DFT results

| Crystal | System | Method | Remark | ¹⁷O C_Q [MHz] | η (EFG) |
|---|---|---|---|---|---|
| amorphous InGaZnO4 (cooled at 3 K/ps) | O atom (bonded to 1 In and 2 Ga; 3.95 Å from the defect) at interstitial H (charge +1; as a hydroxyl; nearest metals Ga at 2.4 Å, In at 2.6 Å, Zn at 2.7 Å, Zn at 2.7 Å and Ga at 2.9 Å) | r2SCAN meta-GGA | such values missed their lab check; a learned potential made the glass | 5.88 | 0.40 |